Computed values

Task: estimate the Tersoff (force field) result for BeO (space group P42/mnm) (+2% uniaxial strain along [110]).
Answer: lowest ω_opt(Γ) (< 0 if imaginary) 212.2 cm^-1

Q: What does r2SCAN give for Sn2La4Ca2CN (space group I4/mmm)?
A: The lowest ω_opt(Γ) (< 0 if imaginary) is 37.09 cm^-1.

Q: What does r2SCAN+rVV10 give for FeC4O4 (space group Ibam)?
A: The lowest ω_opt(Γ) (< 0 if imaginary) is 58.45 cm^-1.

Q: What does PBEsol give for Pd2KH (space group Fd-3m)?
A: The lowest ω_opt(Γ) (< 0 if imaginary) is 67.24 cm^-1 and the linear birefringence (e-ray index minus o-ray index) is 0.000.

Task: estimate the PET-MAD-S 1.6 (machine-learned potential) result for Cd2GeS4 (space group I-4) (constrained to the Cd2GeSe4 lattice).
Answer: lowest ω_opt(Γ) (< 0 if imaginary) 63.57 cm^-1

Task: estimate the PBEsol result for HgCd6Te7 (space group R3m).
Answer: lowest ω_opt(Γ) (< 0 if imaginary) 15.08 cm^-1, mean phonon thermal conductivity κ_ph at a temperature of 300 K 2.606 W/m·K, κ_L perpendicular to c at 300 K 2.741 W/m·K, lattice thermal conductivity κ_L along c at 300 K 2.337 W/m·K and orientation-averaged phonon thermal conductivity at 300 K for isotopically pure material 2.630 W/m·K

Q: What does PBEsol give for GaFe5 (space group Cmmm) (+1.6% (001) biaxial strain, out-of-plane dimension fixed)?
A: The lowest ω_opt(Γ) (< 0 if imaginary) is 88.48 cm^-1.

Q: What does r2SCAN give for SnMoY (space group P4/nmm)?
A: The lowest ω_opt(Γ) (< 0 if imaginary) is 28.07 cm^-1.

Task: estimate the r2SCAN result for KAgTe (space group P63/mmc).
Answer: lowest ω_opt(Γ) (< 0 if imaginary) 38.02 cm^-1

Task: estimate the PBEsol result for GaCu3Ca2 (space group Cm).
Answer: lowest ω_opt(Γ) (< 0 if imaginary) 101.3 cm^-1, λ_e-ph 0.367 and electron mean free path λ (300 K) 5.329 nm

Q: What does HSE06 give for ordered BeS0.5Se0.5 (space group P-4m2) (external pressure of 3 GPa)?
A: The lowest ω_opt(Γ) (< 0 if imaginary) is 192.5 cm^-1.

Q: What does PBEsol give for TiPtAg (space group I4mm) (on the lattice of TiNiAg)?
A: The lowest ω_opt(Γ) (< 0 if imaginary) is 167.9 cm^-1.

Task: estimate the PET-OMAD-S+D3(BJ) (machine-learned potential) result for Bi2BaO4 (space group C2/m) (+2.4% (100) biaxial strain, out-of-plane dimension fixed).
Answer: lowest ω_opt(Γ) (< 0 if imaginary) 41.36 cm^-1

Task: estimate the r2SCAN result for ScRhPt2 (space group P4/mmm) (+2% uniaxial strain along [100], other dimensions held).
Answer: lowest ω_opt(Γ) (< 0 if imaginary) 112.6 cm^-1

Task: estimate the HSEsol result for Sn4CO (space group P2/m).
Answer: lowest ω_opt(Γ) (< 0 if imaginary) -184.6 cm^-1

Q: What does PBEsol give for Heusler GaCo2Fe (under uniaxial strain of +0.75% in the [111] direction)?
A: The lowest ω_opt(Γ) (< 0 if imaginary) is 214.2 cm^-1.